{"compound": "Fe3Te2Se", "space_group": "Cmm2", "method": "r²SCAN+rVV10", "average QTAIM charge of Fe [e]": 0.61, "average QTAIM charge of Te [e]": -0.51, "average QTAIM charge of Se [e]": -0.81}
{"compound": "La3Mg2Pt3", "space_group": "P63/mcm", "method": "r2SCAN", "average QTAIM charge of La [e]": 1.28, "average QTAIM charge of Mg [e]": 1.47, "average QTAIM charge of Pt [e]": -2.22}
{"compound": "C₁₀H₁₂CdCl₂CuN₄O₇", "space_group": "P1̄", "method": "r²SCAN+rVV10", "average QTAIM charge of Cl [e]": -0.69}
{"compound": "Ta₈W₂Mo", "space_group": "C2/m", "method": "r2SCAN", "average QTAIM charge of Ta [e]": 0.30, "average QTAIM charge of W [e]": -0.89, "average QTAIM charge of Mo [e]": -0.62}